First-principles data

We ran LAK on r²SCAN geometries on an O atom (bonded to 2 Ga and 1 Zn; to 3 Ga and 1 Zn without the defect; 2.59 Å from the defect) at an O vacancy (charge +2; the missing O was bonded to 2 Ga and 1 Zn; nearest metals Ga at 2.1 Å, Zn at 2.1 Å, Ga at 2.5 Å, Zn at 2.8 Å and Ga at 3.1 Å) in amorphous Ga-Zn oxide (Ga:Zn = 2:1) (remark: such values missed their lab check; a learned potential made the glass; includes a lasting rearrangement of the glass) and found that its ¹⁷O quadrupole coupling C_Q (eQV_zz/h) is 5.39 MHz.
When a Ga atom (bonded to 4 O at 1.84 to 1.88 Å) (the higher in coupling of 2 such) in a-InGaZnO (In:Ga:Zn = 2:3:1) (melt-quench model no. 7, without defects) is calculated with LAK on r²SCAN geometries (remark: such values missed their lab check; a learned potential made the glass), the nuclear quadrupole coupling constant C_Q of ⁷¹Ga is -13.3 MHz.
We ran TASK on r²SCAN geometries on crystalline GaAlAs2 (P-4m2) with 6.8×10²⁰ cm⁻³ of Be impurities at 6.25% Al-site occupancy (long-range-ordered alloy, regularly spaced neutral dopants, constrained to the pristine r2SCAN cell, no SO coupling) (remark: not checked against measurements) and found that its v_doped/v_undoped (band velocity at the Fermi surface, supercell folding corrected) is 1, its spectral weight retained by the unfolded band at E_F is 98 %, its Be-derived fraction of the band at the Fermi level E_F is 0.8 % and its projected weight of the undoped band on the atom to be replaced, at the Fermi surface is 0.5 %.
We ran rev-vdW-DF2//r²SCAN+rVV10 on the reaction O-H* + BH3 → O-BH2* + H2 (first ligand exchange) on hydroxylated HfO2(-111) of the monoclinic phase, with 2.3 terminal and 2.3 bridging OH groups per nm² (1.31 nm² surface cell) (remark: not checked against measurements) and found that its E_ads before reaction (negative = bound) is -1.88 eV.
When the loss of one H atom from adsorbed N2H4 to the Mo(110) surface, leaving NH2NH* and H*, at a chlorine precoverage of 5.3 atoms per nm² (1.12 nm² surface supercell) is calculated with r²SCAN+rVV10//rev-vdW-DF2 (remark: the same calculation in rev-vdW-DF2 missed its lab check on clean surfaces' barriers; the layer rearranges into a higher form than its reference, and a lower one may exist; any barrier to entering the layer is left out), the transition-state energy relative to the gas-phase reactant is -0.85 eV.
When the non-polar Pbcn phase of HfO2 with 12.5% of the cations replaced by Al and 3.12% of the O sites vacant for charge compensation (on a (001) polar-phase template at -2% epitaxial strain, in its own energetically favored orientation, one Hf28Al4O62 quasirandom configuration) is calculated with r²SCAN+rVV10 (remark: not checked against measurements), the shortest pseudocubic lattice parameter is 4.874 Å, the pseudocubic lattice parameter b_pc, with a_pc ≤ b_pc ≤ c_pc is 5.143 Å and the longest pseudocubic lattice constant is 5.621 Å.
We ran r2SCAN on Mo at the Ir/TiN coincidence phase boundary with (111) planes facing each other and N-terminated TiN (areal solute density 1/1.02 nm⁻², commensurate 16:13 surface cells, θ = 13.9°, ε(TiN) = 0.8%, 0.8%) (remark: this method missed its lab check; an idealized interface, with no sites tried inside the TiN) and found that its solute-induced change in the work of separation per solute atom in the Rice-Wang model, solute on the Ir side after fracture (negative = embrittling) is -0.18 eV and its ΔW_sep (solute on the Ir fracture surface) is -0.03 J/m2.
We ran rev-vdW-DF2 on an antiparallel bilayer of CdI2-type ZnBr2 on GaSe sliding from AbbA BaC to AbbA CbA stacking (stacking notation starts at the bottom, capitals mark anions, common in-plane lattice imposed on the layers) (remark: not checked against measurements) and found that its lattice constant a is 3.768 Å, its change in the electrostatic potential rise from the vacuum below to the vacuum above is 20.0 mV and its switchable P_2D (half the absolute change in vertical dipole per area) is 0.088 pC/m.
When molybdenum on the aluminum site near the a-Al2O3/1L-MoS2 interface (within a-Al2O3, 2.9 Å beyond interface 1, first shell of 4 O) is calculated with HSE06+D3(BJ) (remark: one site in one model), the net spin magnetic moment in charge state +2 is 1 μB, the d_min of the Mo atom (bond to O, q = +2) is 1.767 Å, the intrinsic atomic orbital (IAO) partial charge of Mo in charge state +2 is 1.85 e and the largest Hirshfeld atomic magnetic moment, on Mo, in charge state +2 is 0.81 μB.
We ran rev-vdW-DF2 on one In adatom on adsorbate-free wurtzite ZnO(10-10) (remark: the same calculation in r2SCAN+rVV10 missed its lab check on metal adatoms) and found that its adsorption energy relative to the free atom (negative = bound) is -2.413 eV.
When a C atom (bonded to 3 F and C) of intact adsorbed CF3COOH on unpassivated germanium (100) in the p(2×2) tilted-dimer structure (coverage = 0.78/nm2) is calculated with r²SCAN ΔSCF on r²SCAN+rVV10 geometries (remark: not checked against measurements), the initial-state C 1s binding energy shift with respect to C bound to 3 F and another C in gaseous CF3COOH is -0.90 eV.
We ran rev-vdW-DF2 on Nb_5 cluster on the clean GaN(10-10) surface (minimum-energy configuration found, non-reacted with the surface) (remark: the same calculation in r2SCAN+rVV10 missed its lab check; a larger cell may hold a lower, longer shape; rests on an intact structure that is metastable against reacting with the surface) and found that its energy to split into supported clusters of 3 and 2 atoms is 1.51 eV.
We ran rev-vdW-DF2 on r²SCAN+rVV10 geometries on the reaction P=O + H2 → P(H)-OH of one molecule with one P=O bond in borophosphosilicate glass with three B and two P to 14 Si (modelled as Si28B6P4O75) (lowest found in a search over such bonds) (remark: the same calculation in r2SCAN+rVV10 missed its lab check on reaction energies; the glass is a bond-switching model) and found that its ΔE_r with respect to the isolated gas molecule and the empty glass host (exothermic if < 0) is 0.32 eV.
We ran rev-vdW-DF2 on the reaction HCOOH* → CHOH* + O* on Ru(10-15) precovered with 8.9 CO per nm² (1.35 nm² cell) (remark: the barrier may be too high, as the path starts above the reactants' lowest state; the layer rearranges into a higher form than its reference, and a lower one may exist; the search may have missed a lower arrangement of the layer) and found that its d(O–C) at the transition state for the bond being cleaved is 1.82 Å, its magnitude of the imaginary vibrational wavenumber at the saddle point, slab kept rigid is 285 cm-1, its net Bader charge of the adsorbate at the transition state is -0.48 e and its ΔZPE‡ (forward) is -0.07 eV.
When polar o-Hf0.5Zr0.5O2 with 3.12% of the cations replaced by Sr and 1.56% of the O sites left vacant as compensation (ε = 0% (biaxial), (111) film, Zr16Hf15SrO63 SQS supercell, uniform P reversal, spacer and polar layers trading places) is calculated with r2SCAN (remark: the same calculation in r2SCAN+rVV10 missed its lab check; real films switch at far lower fields), the ideal coercive field from the steepest point of the switching energy profile, forward is 11.2 MV/cm and the theoretical intrinsic coercivity from the steepest slope of the polarization-reversal path, backward is 9.9 MV/cm.
When a C atom (bonded to 2 C and F) of intact adsorbed hexafluorobutadiene on bare monoclinic-phase ZrO2 (-111) substrate (coverage = 0.75/nm2) is calculated with HSE06 ΔSCF on r²SCAN+rVV10 geometries (remark: not checked against measurements; at best metastable, as a reacted form is lower), the C 1s BE shift referenced to C bonded to 2 C and F in gas-phase C4F6 is -1.88 eV.
We ran TASK on r²SCAN geometries on α-Ga2O3 (R-3c) with W/(W+Ga) = 3.12% (1.3×10²¹ cm⁻³) (periodic neutral dopants, r2SCAN lattice of the undoped material, dopant site symmetry 3, SOC not included) (remark: not checked against measurements; other states lie between the host-like edges) and found that its calculated occupied–unoccupied gap of the doped cell on the sampled k-grid is 0.767 eV.
We ran PBE0-D3(BJ)/SMD//B3LYP-D4 on the rupture of the Si–N bond of Si(OH)2F-NHSiH3 (a molecular model of silicon nitride) by the OH⁻ anion together with the N(CH3)4⁺ cation in water (1 M pre-complexed etchant, +3 explicit H2O, associative route) (remark: this method missed its lab check; the change with temperature is unreliable; ωB97M-V's Si-N barriers are far below those from measured etch rates) and found that its base-10 logarithm of the per-bond Eyring rate in s⁻¹ at 80 °C and a pre-associated etchant concentration of 1 mol L⁻¹ is 2.8.
We ran RPBE+D4 on F at the coincidence interface of Ru(0001) with two sheets of graphene (solute coverage of one atom per 0.82 nm², surface unit cells matched 13:16, relative rotation 13.9°, -1% and -1% strain on graphene) (remark: the same calculation in r2SCAN missed its lab check; an idealized interface, with no sites tried inside the graphene; its dispersion energy is unsure; its electronic state is unsure) and found that its change in work of separation per solute atom (Rice-Wang model, solute left on the graphene surface, negative for embrittlement) is 0.26 eV.
When the S/Cu(100) penetration TS (1.7 S/nm², most stable surface site ↔ most stable subsurface site at 2.15–4.3 Å depth) is calculated with rev-vdW-DF2 (remark: the saddle leads to a state with a displaced host atom), the vibrational wavenumber of S in the frozen host (lower of two modes normal to the path) is 373 cm-1 and the upper transverse-mode frequency of sulfur in the rigid-lattice approximation is 376 cm-1.
We ran r²SCAN+rVV10 on a bilayer of GaSe-type GaInS2 (S-In-Ga-S from the bottom) on SnS2 sliding from AbC AbbA to AbC BccB stacking (stacking notation starts at the bottom, capitals mark anions, common in-plane lattice imposed on the layers) (remark: not checked against measurements) and found that its lattice constant a is 3.682 Å, its equi-biaxial in-plane strain ε_∥ in SnS2 is 0.74 %, its biaxial strain of the GaSe-type GaInS2 (S-In-Ga-S from the bottom) layer is -0.74 %, its magnitude of the electrostatic potential step across a lone GaSe-type GaInS2 layer on this lattice is 0.437 V, its change in the electrostatic potential rise from the vacuum below to the vacuum above is -1.2 mV and its switchable P_2D (half the absolute change in vertical dipole per area) is 0.005 pC/m.
When the reaction Ga(C2H5)3(g) + H* → Ga(C2H5)2* + C2H6(g) (exchange with a surface group; the molecule's C atom bonds to the surface group's H atom, and the rest of the molecule stays on the surface) at a surface N adatom on H-covered 2×2 AlN(0001) with adsorbed N adatoms (surface cell area 1.00 nm²) is calculated with rev-vdW-DF2//r²SCAN+rVV10 (remark: not checked against measurements; a higher saddle may lie on the way; a lower path may exist; the saddle covers only a later part of the step), the barrier height with respect to the start of the path is 1.32 eV and the transition-state energy relative to the separated reactants is -0.70 eV.
We ran HSE06 ΔSCF on r²SCAN geometries on a Ga atom (neighbours O at 1.82, 1.86 and 1.88 Å; H at 1.61 Å; nearest metal Ga at 3.14 Å; 1.61 Å from the defect) at an O vacancy holding one H (charge +1; as H on metal; the missing O was bonded to 2 In and 1 Ga; nearest metals Ga at 1.9 Å, In at 2.3 Å, In at 2.6 Å, In at 3.2 Å and In at 3.4 Å) in amorphous indium-gallium oxide (2:1 In:Ga) (remark: not checked against measurements; a learned potential made the glass; without the cell's charged background, about 0.2 eV higher per unit of positive charge) and found that its ΔBE(Ga 2p) relative to the Ga mean in the defect-free film is 0.31 eV.
When an In atom (bonded to 5 O; to 6 O without the defect; 3.27 Å from the defect) at interstitial H (charge +1; as a hydroxyl; nearest metals In at 2.7 Å, Zn at 2.9 Å, In at 3.0 Å, Zn at 3.0 Å and In at 3.0 Å) in a-InGaZnO (In:Ga:Zn = 2:2:1) is calculated with HSE06 on r²SCAN geometries (remark: such values missed their lab check, which had only other elements; a learned potential made the glass; includes a lasting rearrangement of the glass), the C_Q(¹¹⁵In) is 127 MHz.